{"formula": "AlCl2I", "sg": "C2/m, No. 12", "xc": "DFT-LDA", "remark": "doubtful: it relaxed to a cell whose proportions differ from the given one's by over 8%", "average volume per atom [Å³ per atom]": 30.4}